Simulation summary

When one B atom on free-standing monolayer h-BN with a four-atom hole (one B and its three neighbours) is calculated with HSE06-D3(BJ) on r²SCAN+rVV10 geometries (remark: r2SCAN+rVV10 missed the one such barrier measured; bonds of the sheet break open; changing places with one of the sheet's atoms may be far easier; partly strain, at r2SCAN+rVV10's lattice constant), the TS energy for crossing the sheet (free-atom reference) is -3.82 eV and the energy relative to an adatom on the pristine sheet, at the transition state for passing through is -3.23 eV. When one Si atom on a free-standing graphene sheet with a 21.8° pentagon–heptagon tilt boundary is calculated with r²SCAN+rVV10 (remark: r2SCAN+rVV10 missed the one such barrier measured; bonds of the sheet break open), the TS energy for crossing the sheet (free-atom reference) is 2.43 eV and the energy relative to an adatom on the pristine sheet, at the transition state for passing through is 3.00 eV. We ran HSE06+rVV10 on r²SCAN+rVV10 geometries on Na adatom on freestanding 1H-MoS2 (monolayer, ε = 4% biaxial tension) with one S vacancy on each side, nearest to each other (remark: the same calculation in r2SCAN+rVV10 missed its lab check; the highest hop lies on one face, not in the crossing) and found that its E_TS − E_free atom for penetration through the sheet is -1.21 eV and its transition-state energy for passing through the sheet, relative to an adatom on the pristine sheet is 0.97 eV. We ran RPBE-D3(0) on r²SCAN+rVV10 geometries on one C atom on free-standing monolayer 1H-WS2 with two S vacancies, one in each face and as close as they can be (remark: r2SCAN+rVV10 missed the one such barrier measured; bonds of the sheet break open; partly strain, at r2SCAN+rVV10's lattice constant) and found that its TS energy for crossing the sheet (free-atom reference) is -7.14 eV and its energy relative to an adatom on the pristine sheet, at the transition state for passing through is -5.24 eV. When one zirconium atom on an unsupported 1T-phase TiS2 monolayer with one sulfur vacancy on the upper side is calculated with r²SCAN+rVV10 (remark: this method missed its lab check; the atom pulls one of the sheet's from its place), the E_TS − E_free atom for penetration through the sheet is -4.87 eV, the formation energy of the pass-through transition state, referenced to bulk Zr is 1.09 eV and the transition-state energy for passing through the sheet, relative to an adatom on the pristine sheet is 1.51 eV. When one H atom on a free-standing trigonal-prismatic (1H) MoS2 monolayer with one upper-plane S atom exchanged for O is calculated with r²SCAN+rVV10 (remark: r2SCAN+rVV10 missed the one such barrier measured), the TS energy for crossing the sheet (free-atom reference) is 0.20 eV, the energy at the through-sheet transition state with respect to half a H2 molecule is 2.53 eV and the energy relative to an adatom on the pristine sheet, at the transition state for passing through is 0.96 eV. We ran RPBE on r²SCAN+rVV10 geometries on one Hf atom on free-standing monolayer 1H-MoTe2 with two Te vacancies, one in each face and as close as they can be (remark: the same calculation in r2SCAN+rVV10 missed its lab check; the saddle is unconfirmed) and found that its E_TS − E_free atom for penetration through the sheet is -4.41 eV and its transition-state energy for passing through the sheet, relative to an adatom on the pristine sheet is -3.12 eV. When single S atom on free-standing 1H-WSe2 (monolayer), two Se vacancies, one per face, at the shortest possible distance is calculated with rev-vdW-DF2 on r²SCAN+rVV10 geometries (remark: r2SCAN+rVV10 missed the one such barrier measured; bonds of the sheet break open; partly strain, at r2SCAN+rVV10's lattice constant), the TS energy for crossing the sheet (free-atom reference) is -3.67 eV and the energy relative to an adatom on the pristine sheet, at the transition state for passing through is -1.89 eV. We ran r²SCAN+rVV10 on one C atom on free-standing graphene with an N-substituted divacancy (4 rim atoms replaced) (remark: r2SCAN+rVV10 missed the one such barrier measured; changing places with one of the sheet's atoms may be far easier) and found that its TS energy for crossing the sheet (free-atom reference) is -5.26 eV and its energy relative to an adatom on the pristine sheet, at the transition state for passing through is -4.26 eV. When one F atom on a free-standing graphene sheet with a 21.8° pentagon–heptagon tilt boundary is calculated with HSE06-D3(BJ) on r²SCAN+rVV10 geometries (remark: r2SCAN+rVV10 missed the one such barrier measured; bonds of the sheet break open; partly strain, at r2SCAN+rVV10's lattice constant), the TS energy for crossing the sheet (free-atom reference) is 3.39 eV, the energy at the through-sheet transition state with respect to half a F2 molecule is 4.14 eV and the energy relative to an adatom on the pristine sheet, at the transition state for passing through is 4.63 eV.